Cu2Hf3Os (P-3m1), (10-13) surface
functional: r²SCAN
surface energy per unit area: 2.05 J/m²

AgGa2AsSe2 (I-4m2), (116) surface
functional: r²SCAN
surface energy per unit area: 0.43 J/m²

chalcopyrite GeMgP2, (110) surface
functional: r²SCAN
surface energy per unit area: 0.82 J/m²

Al2C3Zr5 (R-3m), (10-11) surface
functional: r²SCAN
surface energy per unit area: 2.01 J/m²